compound; system; method; remark; result
vacuum-separated HfO₂ (010) slab containing 6 cation layers and constructed from the monoclinic structure (space group P21/c); with 1 × (O replaced by NH) on each face per 26 Å² cell; one-shot HSE06 on r²SCAN+rVV10 orbitals and geometries; "this method missed its lab check; sensitive to the arrangement of H; the k-mesh can miss a band edge"; ionisation energy (from the bulk band edge, mean of both faces) 7.83 eV
free-standing (001) slab of tetragonal (P42/nmc) Hf₀.₅Zr₀.₅O₂ with 6 cation layers; indexed on a 3.6 × 3.6 × 5.2 Å cell, Hf and Zr in alternate planes, with 1 NH3 taken up on each face per 26 Å² cell; r²SCAN+rVV10; "not checked against measurements; the film left that phase as it relaxed, and what it became depends on the search; sensitive to the arrangement of H; the k-mesh can miss a band edge"; "ionisation energy (mean of both faces) 5.34 eV; electron affinity (mean of both faces) 0.77 eV; calculated band gap (counting any surface states) 4.57 eV"
substrate-free ZrO₂ film with a thickness of 6 cation layers, cut parallel to the (100) plane of the polar Pca21 crystal; polar axis c, with 1 × (O replaced by 2 Cl) on each face per 26 Å² cell; HSE06 on r²SCAN+rVV10 geometries; "not checked against measurements; the k-mesh can miss a band edge"; "ionisation energy (mean of both faces) 8.92 eV; electron affinity (mean of both faces) 4.07 eV; calculated band gap (counting any surface states) 4.85 eV"